orthorhombic VNbO4 (space group Cmmm), biaxially strained by +3% in the (001) plane | DFT (PBEsol) | near-Fermi-level density of states (DOS, window half-width ≈ 0.2 eV) 0.524 states/eV per atom | spin polarisation in the vicinity of the Fermi level 78.13 % | max. atomic spin moment ms 1.420 Bohr magnetons | E(ε) − E(0) 21.40 meV atom⁻¹ | average in-plane normal stress (+ tensile, − compressive) 10.73 GPa